| Formula | Symmetry | System | Theory | Displacement d_max of the most displaced host atom [Å] |
|---|---|---|---|---|
| hexagonal MoWS4 | P-6m2 | neutral molybdenum self-interstitial (Mo_{i}), biaxial ε_∥ = -1% on (0001), 24 atoms/cell | rev-vdW-DF2 | 0.958 |
| rhombohedral Al2S3 | R-3c | neutral fluorine in an interstitial position (F_{i}), 30-atom host supercell | DFT (PBEsol) | 0.603 |
| B6As | R-3m | neutral O interstitial, 56-atom cell | DFT (PBEsol) | 0.418 |
| TaMoSe3Te | P3m1 | neutral Mo interstitial, 24-atom cell | rev-vdW-DF2 | 3.171 |